Crystal, Symmetry, Functional, Result
GdErH2Br4, P-6m2, r2SCAN+rVV10, field gradient Vzz (Gd) 9.34 ×10²¹ V/m²; field gradient's asymmetry (Gd) 0.00; quadrupole coupling size (Gd) 287 MHz; highest NQR line (Gd) 143 MHz
C13H13N3O, Pc, r2SCAN+rVV10, field gradient Vzz (O) -14.1 ×10²¹ V/m²; field gradient's asymmetry (O) 0.45; quadrupole coupling size (O) 8.73 MHz; highest NQR line (O) 2.53 MHz